Computed values

Cu-Ag-Au compound Cu$_{4}$AgAu$_{5}$ (space group P4/mmm, #123) | r²SCAN | distance between the nearest copper and gold atoms: 2.68 Å | Ag–Ag nearest-neighbor distance: 2.88 Å
sodium actinium selenide NaAcSe$_{2}$ (space group R$\bar{3}$m, #166) | r²SCAN+rVV10 | distance between the nearest actinium and selenium atoms: 3.11 Å | distance between the nearest sodium and selenium atoms: 3.11 Å
barium indium niobium oxide Ba$_{4}$InNb$_{3}$O$_{12}$ (space group Im$\bar{3}$m, #229) | r²SCAN | distance between the nearest niobium and oxygen atoms: 1.99 Å | distance between the nearest indium and oxygen atoms: 2.15 Å | distance between the nearest barium and oxygen atoms: 2.92 Å
Sc2Rh3O8 (space group C2/m) | r²SCAN | distance between the nearest rhodium and oxygen atoms: 1.99 Å | distance between the nearest scandium and oxygen atoms: 2.03 Å
Ba-Mg-Ag-Ga compound BaMgAg$_{2}$Ga (space group Imm2, #44) | r²SCAN | distance between the nearest silver and gallium atoms: 2.65 Å | distance between the nearest magnesium and gallium atoms: 2.80 Å | distance between the nearest barium and silver atoms: 3.47 Å
barium palladium arsenide Ba$_{3}$Pd$_{4}$As$_{4}$ (space group C2/m, #12) | r²SCAN | distance between the nearest palladium and arsenic atoms: 2.53 Å | distance between the nearest barium and palladium atoms: 3.36 Å
calcium technetium nitride Ca$_{4}$TcN$_{5}$ (space group I4, #79) | r²SCAN | distance between the nearest technetium and nitrogen atoms: 1.77 Å | distance between the nearest calcium and nitrogen atoms: 2.32 Å
Na3NdEr2Se6 (space group C2/m) | r²SCAN+rVV10 | distance between the nearest erbium and selenium atoms: 2.84 Å | distance between the nearest sodium and selenium atoms: 2.94 Å | distance between the nearest neodymium and selenium atoms: 2.94 Å
samarium indium sulfide Sm$_{3}$InS$_{6}$ (space group Pnnm, #58) | r²SCAN | distance between the nearest indium and sulfur atoms: 2.46 Å | distance between the nearest samarium and sulfur atoms: 2.78 Å
Y-Al compound Y$_{3}$Al$_{2}$ (space group P4/mbm, #127) | r²SCAN | Al–Al nearest-neighbor distance: 2.66 Å | distance between the nearest yttrium and aluminum atoms: 3.14 Å
Y2NiRhGa4 (space group Amm2) | r²SCAN | distance between the nearest nickel and gallium atoms: 2.48 Å | distance between the nearest rhodium and gallium atoms: 2.57 Å | distance between the nearest yttrium and nickel atoms: 2.86 Å | distance between the nearest yttrium and rhodium atoms: 2.87 Å
La-Cu-Ga compound La$_{2}$CuGa (space group Fm$\bar{3}$m, #225) | r²SCAN | distance between the nearest lanthanum and copper atoms: 3.23 Å | distance between the nearest lanthanum and gallium atoms: 3.23 Å
vanadium aluminum nitride V$_{3}$AlN (space group Cmcm, #63) | r²SCAN | distance between the nearest vanadium and nitrogen atoms: 1.97 Å | distance between the nearest vanadium and aluminum atoms: 2.58 Å
platinum lead silicide Pt$_{5}$PbSi (space group P4/mmm, #123) | r²SCAN | distance between the nearest platinum and silicon atoms: 2.45 Å | distance between the nearest platinum and lead atoms: 2.82 Å
Mn-Pd-Al compound Mn$_{2}$Pd$_{8}$Al (space group C2/m, #12) | r²SCAN | distance between the nearest palladium and aluminum atoms: 2.64 Å | distance between the nearest manganese and palladium atoms: 2.65 Å
Rh-Ir-Pd compound RhIr$_{2}$Pd (space group R$\bar{3}$m, #166) | r²SCAN | distance between the nearest rhodium and iridium atoms: 2.67 Å | Pd–Pd nearest-neighbor distance: 2.72 Å